Computed values

HISS gives the (010) surface of Ag2Al (space group Cm) (slab thickness = 7.3 Å) (remark: doubtful: it includes the strain energy of another functional's geometry) a surface energy σ of 1.0 J m-2.

EAM (force field) gives the (110) surface of Pt8Pd (space group I4/mmm) (slab thickness = 17.6 Å) a surface energy σ of 2.3 J m-2.

AM05 gives the (110) surface of AgCu5 (space group Amm2) (6.7 Å film) (remark: doubtful: it includes the strain energy of another functional's geometry) a surface energy σ of 1.9 J m-2.

BEEF-vdW gives the (10-11) surface of Pt2NiIn4 (space group R-3m) (slab thickness = 3.6 Å) (remark: doubtful: it includes the strain energy of another functional's geometry) a surface energy σ of 0.7 J m-2.

HSE gives the (11-20) surface of BaSr2Cu (space group R-3m) (slab thickness = 4.3 Å) (remark: doubtful: it includes the strain energy of another functional's geometry) a surface energy σ of 0.4 J m-2.

HSE gives the (101) surface of Ti4CrGe3 (space group I4/mcm) (slab thickness = 4.4 Å) (remark: doubtful: it includes the strain energy of another functional's geometry) a surface energy σ of 2.0 J m-2.

HSE predicts that the (11-20) surface of Sr2RhGa (space group R3m) (8.6 Å film) (remark: doubtful: it includes the strain energy of another functional's geometry) has a surface energy σ of 0.6 J m-2.

MACE-MPA-0 (machine-learned potential) gives the (100) surface of YCo2Si2 (space group I4/mmm) (slab thickness = 3.8 Å) a surface energy σ of 1.9 J m-2.

r²SCAN gives the (100) surface of TiPt7 (space group I4/mmm) (9.7 Å film) a surface energy σ of 2.2 J m-2.

HSE predicts that the (001) surface of Ta6WMo5 (space group Immm) (slab thickness = 20.3 Å) (remark: doubtful: it includes the strain energy of another functional's geometry) has a surface energy σ of 3.0 J m-2.

TM predicts that the (010) surface of Ta2VO6 (space group C2/m) (slab thickness = 3.7 Å) (remark: doubtful: it includes the strain energy of another functional's geometry) has a surface energy σ of 1.1 J m-2.

GGA-PBEsol gives the (010) surface of La6CuSe5 (space group C2/m) (6.4 Å film) a surface energy σ of 1.0 J m-2.